{"formula": "Ca2 Rh3 Zn1", "sg": "R-3m, rhombohedral", "xc": "DFT (r2SCAN)", "lattice constant a [Å]": 5.432, "lattice constant c [Å]": 12.42}
{"formula": "Mo1 Si2 Zr3", "sg": "Pmc2_1, orthorhombic", "case": "neutral silicon vacancy (9-fold site), 24-atom supercell", "xc": "DFT (r2SCAN)", "density of states within about 0.4 eV of the Fermi level [states/eV per atom]": 0.770}
{"formula": "GeTe", "case": "(100) film, about 12 Å thick, with Cd for the outermost Ge", "xc": "DFT (LDA)", "density of states within about 0.2 eV of the Fermi level [states/eV per atom]": 0.369}
{"formula": "Mo1 Ta2 Ti1", "sg": "Immm, orthorhombic", "xc": "SOGGA11", "density of states within about 0.4 eV of the Fermi level [states/eV per atom]": 1.167}